Computed values

## an O vacancy with added S near the interface of amorphous SiO2 on amorphous InGaZnO4 (model 2), 5.7 Å into the amorphous SiO2 from interface 1
HSE06 hybrid DFT results
remark: one site in one model; shallow levels aren't counted
stable charge state at the VBM of amorphous InGaZnO4: 1 e
equilibrium charge state at EF = EC in a-InGaZnO4: 0.00 e